Within HSE06+SOC, free holes in Bi$_{4}$As$_{2}$S$_{3}$ [No. 164] is found to have a maximum PF/τ at 600 K of 29 ×10¹⁰ W/(m K² s) and a maximum PF/τ at 900 K of 52 ×10¹⁰ W/(m K² s).
lanthanum diselenide [No. 14] was studied in HSE06+SOC, where its intrinsic σ/τ along the most conductive axis at 300 K equals 1.5e-05 ×10¹⁸ per Ω m s and its undoped σ/τ along the second-best conducting axis at 300 K equals 9.7e-06 ×10¹⁸ per Ω m s.
InAg$_{5}$Ba$_{12}$ [No. 71] was studied in DFT (r2SCAN), where its V$_{zz}$(In) equals 6.43 ×10²¹ V/m², its η of the EFG at In equals 0.34, its size of the In NMR quadrupolar coupling C$_{Q}$ equals 120 MHz and its highest ν$_{NQR}$(In) equals 19.8 MHz.
Within HSE06+SOC, free holes in SrP$_{8}$N$_{14}$ [No. 63] is found to have a thermoelectric power (TEP) at 900 K with doping of 1e+18 per cubic centimetre of 739 μV/K, a thermoelectric power (TEP) at 900 K with doping of 1e+19 per cubic centimetre of 541 μV/K, a thermoelectric power (TEP) at 900 K with doping of 1e+20 per cubic centimetre of 343 μV/K and a thermoelectric power (TEP) at 900 K with doping of 1e+21 per cubic centimetre of 148 μV/K.
titanium(III) oxide [No. 15] was studied in r2SCAN+U, where its ΔE$_{f}$ equals -3.1 eV/atom. In the lab, Ti2O3 (β, R-3c) shows a formation enthalpy of -1520.9 kJ/mol (298 K).
Within r2SCAN+SOC, SnAl$_{3}$Ni$_{12}$ [No. 123] is found to have an anisotropy constant K of 0.030 MJ/m³ and a magnetic anisotropy energy (MAE) of 0.0030 meV per magnetic atom.
Within r2SCAN+SOC, Co$_{3}$Sc$_{2}$Si [No. 194] is found to have an anisotropy constant K of -0.049 MJ/m³ and a magnetic anisotropy energy (MAE) of -0.0085 meV per magnetic atom.
A Ba$_{K}$ center in alpha-potassium bifluoride (in the growth that favours it most) was studied in r2SCAN with HSE06 band edges (remark: further charges may be stable), where its defect formation energy at mid-gap equals 0.41 eV.
Within DFT (r2SCAN), DyPt8P2 [C2/m] is found to have a lowest plasmon energy of 19.74 eV and a width of the photon-energy range with hyperbolic dispersion of 0.00 eV.
Within r2SCAN+rVV10, Ir(111) on ReB2(11−20) (rhenium diboride structure) is found to have a wetting angle of 39 deg.
LiLaC$_{2}$N$_{4}$ [No. 11] (at 300 K) was studied in DFT (r2SCAN), where its κ$_{L}$ along a in a single 100 nm grain equals 3.3 W/(m K), its κ$_{L}$ along b in a single 100 nm grain equals 4.3 W/(m K) and its intragrain lattice thermal conductivity along c for a grain size of 100 nm equals 3.3 W/(m K).
Within hybrid DFT (HSE06), a V$_{O}$ center in Ba$_{7}$ZrB$_{6}$O$_{18}$ [No. 148] (site 18f at 0.04 0.87 0.17) is found to have a trap depth E$_{c}$ − E$_{t}$ (-/2-) of 0.14 eV.